Simulation summary

B-doped wurtzite Al₀.₆₇Sc₀.₃₃N with B on 2.08% of cation sites, fully relaxed, single Al₃₁Sc₁₆BN₄₈ SQS
functional: DFT (r2SCAN)
remark: the same calculation in r2SCAN+rVV10 missed its lab check
basal-plane high-frequency permittivity ε∞,11, 3 ∥ c: 4.98
εzz^∞ (z ∥ c): 5.23

wurtzite AlN with Mg on 12.5% of the cation sites and compensating vacancies on 4.17% of the N sites, stress-free, one quasi-random Al42Mg6N46 cell
functional: DFT-LDA
remark: the same calculation in r2SCAN+rVV10 missed its lab check
basal-plane high-frequency permittivity ε∞,11, 3 ∥ c: 4.81
εzz^∞ (z ∥ c): 5.18

Sc-doped wurtzite AlN with Sc on 37.5% of cation sites, fully relaxed, single Al₃₀Sc₁₈N₄₈ SQS
functional: DFT (r2SCAN)
remark: the same calculation in r2SCAN+rVV10 missed its lab check
basal-plane high-frequency permittivity ε∞,11, 3 ∥ c: 5.03
εzz^∞ (z ∥ c): 5.28

wurtzite AlN with Y on 8.33% of the cation sites, with the dopants filling whole columns along c, stress-free, Al44Y4N48 cell
functional: DFT-LDA
remark: the same calculation in r2SCAN+rVV10 missed its lab check
basal-plane high-frequency permittivity ε∞,11, 3 ∥ c: 4.79
εzz^∞ (z ∥ c): 4.89

wurtzite GaN with In on 25% of the cation sites, stress-free, one quasi-random Ga36In12N48 cell
functional: hybrid DFT (HSE06)
remark: the same calculation in r2SCAN+rVV10 missed its lab check
basal-plane high-frequency permittivity ε∞,11, 3 ∥ c: 5.46
εzz^∞ (z ∥ c): 5.61

(Mg, Ti)-codoped w-GaN with Mg on 8.33% and Ti on 8.33% of cation sites, film orientation (0001), +2% biaxial strain, Ga₄₀Mg₄Ti₄N₄₈ simulation cell, one quasi-random structure
functional: r2SCAN+rVV10
remark: this method missed its lab check
basal-plane high-frequency permittivity ε∞,11, 3 ∥ c: 5.75
εzz^∞ (z ∥ c): 5.90

wurtzite AlN with Sc on 41.7% of the cation sites, (0001) film at -1% biaxial strain, one quasi-random Al28Sc20N48 cell
functional: r2SCAN+rVV10
remark: this method missed its lab check
basal-plane high-frequency permittivity ε∞,11, 3 ∥ c: 5.12
εzz^∞ (z ∥ c): 5.37

wurtzite Al₀.₇₅Sc₀.₂₅N doped with Zn on 6.25% of cation sites and charge-compensated by vacancies on 2.08% of the N sites, fully relaxed, single Al₃₃Sc₁₂Zn₃N₄₇ SQS
functional: r2SCAN+rVV10
remark: this method missed its lab check
basal-plane high-frequency permittivity ε∞,11, 3 ∥ c: 4.92
εzz^∞ (z ∥ c): 5.17

B-doped wurtzite Al₀.₇₅Sc₀.₂₅N with B on 8.33% of cation sites, film orientation (0001), -2% biaxial strain, Al₃₂Sc₁₂B₄N₄₈ simulation cell, one quasi-random structure
functional: DFT-LDA
remark: the same calculation in r2SCAN+rVV10 missed its lab check
basal-plane high-frequency permittivity ε∞,11, 3 ∥ c: 5.30
εzz^∞ (z ∥ c): 5.51

wurtzite AlN with In on 16.7% of the cation sites, with the dopants filling whole columns along c, stress-free, Al40In8N48 cell
functional: DFT (PBEsol)
remark: the same calculation in r2SCAN+rVV10 missed its lab check
basal-plane high-frequency permittivity ε∞,11, 3 ∥ c: 4.99
εzz^∞ (z ∥ c): 5.22

wurtzite-phase Zn₀.₆₇Mg₀.₃₃O with an uncompensated oxygen vacancy concentration of 2.08% of O sites, fully relaxed, single Zn₃₂Mg₁₆O₄₇ SQS
functional: DFT (PBEsol)
remark: the same calculation in r2SCAN+rVV10 missed its lab check
basal-plane high-frequency permittivity ε∞,11, 3 ∥ c: 4.19
εzz^∞ (z ∥ c): 4.28

Sc-doped wurtzite GaN with Sc on 33.3% of cation sites, film orientation (0001), +1% biaxial strain, Ga₃₂Sc₁₆N₄₈ simulation cell, one quasi-random structure
functional: DFT (r2SCAN)
remark: the same calculation in r2SCAN+rVV10 missed its lab check
basal-plane high-frequency permittivity ε∞,11, 3 ∥ c: 5.78
εzz^∞ (z ∥ c): 5.94

La-doped wurtzite Al₀.₈₃Sc₀.₁₇N with La on 8.33% of cation sites, fully relaxed, single Al₃₆Sc₈La₄N₄₈ SQS
functional: DFT (PBEsol)
remark: the same calculation in r2SCAN+rVV10 missed its lab check
basal-plane high-frequency permittivity ε∞,11, 3 ∥ c: 5.57
εzz^∞ (z ∥ c): 5.76

(Be, Sn)-codoped w-AlN with Be on 8.33% and Sn on 8.33% of cation sites, fully relaxed, single Al₄₀Be₄Sn₄N₄₈ SQS
functional: DFT (r2SCAN)
remark: the same calculation in r2SCAN+rVV10 missed its lab check
basal-plane high-frequency permittivity ε∞,11, 3 ∥ c: 4.45
εzz^∞ (z ∥ c): 4.71

wurtzite AlN with 16.7% B on the cation sublattice, the B atoms occupying only every other basal plane, no external stress, supercell composition Al₄₀B₈N₄₈
functional: r2SCAN+rVV10
remark: this method missed its lab check
basal-plane high-frequency permittivity ε∞,11, 3 ∥ c: 4.36
εzz^∞ (z ∥ c): 4.48

wurtzite ZnO with 50% Mg on the cation sublattice, the Mg atoms occupying only every other basal plane, no external stress, supercell composition Zn₂₄Mg₂₄O₄₈
functional: r2SCAN+rVV10
remark: this method missed its lab check
basal-plane high-frequency permittivity ε∞,11, 3 ∥ c: 3.47
εzz^∞ (z ∥ c): 3.44